Compound & Space group & System & Method & Remark & Result & experiment \\
\hline
hexagonal nickel monoselenide & - & - & r2SCAN & - & heat of formation -0.27 eV atom⁻¹ & NiSe (phase not stated): formation enthalpy -14.1 kcal/mol (298 K) \\
BaSr & Cmmm & - & PBE & doubtful: it includes the strain energy of another functional's geometry & heat of formation 0.01 eV atom⁻¹ & - \\
HfSn$_2$SSe$_5$ & - & free-standing 2D crystal & PBEsol & - & unit-cell parameter a 3.757 Å; lattice constant b 19.55 Å; average nearest-neighbour interatomic distance 2.626 Å; geometric thickness (center to center of the outermost atoms) 3.383 Å; mean bond length at the Se site for 3-fold coordination 2.698 Å & - \\
MnNi$_2$Cl$_6$ & C2/m & free-standing 2D crystal, 2 layers & rev-vdW-DF2 & - & maximum local spin moment 4.412 Bohr magnetons & - \\
SnSeS & - & (110)-oriented slab, about 8 Å thick ({100} on the underlying cubic axes), with Te for the outermost S & PBEsol & - & average nearest-neighbour interatomic distance 2.592 Å; geometric thickness (center to center of the outermost atoms) 6.599 Å; nearest-neighbour distance from a substitution site to the rest of the slab 2.744 Å & - \\
VSe2 & P-3m1 & sheet, 2 layers & PBE+D3(BJ) & - & cleavage energy 0.62 J/m2 & - \\
LaHg & P4/mmm & Ga replacing Hg (GaHg), under +3% of biaxial strain in the (001) plane, 1 in 16 & PBEsol & - & electronic density of states near the Fermi level (within about 0.4 eV) 1.115 states/eV per atom & - \\
LaSn$_2$(100) surface & Cmmm & 6.8 Å film & PBEsol & - & electronic density of states near the Fermi level (within about 0.2 eV) 0.937 states/eV per atom & - \\